Simulation summary

Mg4Al3 (P6_3/m) | DFT (r2SCAN) | colour CIELAB (L*): 95 | colour CIELAB (a*): 0.00 | colour CIELAB (b*): 0.00 | colour CIELAB (C*): 0.00
SrZn4Si2 (Cmmm) | DFT (r2SCAN) | colour CIELAB (L*): 82 | colour CIELAB (a*): -1 | colour CIELAB (b*): -2 | colour CIELAB (C*): 2
La2PdCuAs2O2 (P-4m2) | DFT (r2SCAN) | colour CIELAB (L*): 61 | colour CIELAB (a*): -4 | colour CIELAB (b*): -7 | colour CIELAB (C*): 8
WRhPt6 (I4/mmm) | DFT (r2SCAN) | colour CIELAB (L*): 87 | colour CIELAB (a*): -1 | colour CIELAB (b*): 3 | colour CIELAB (C*): 3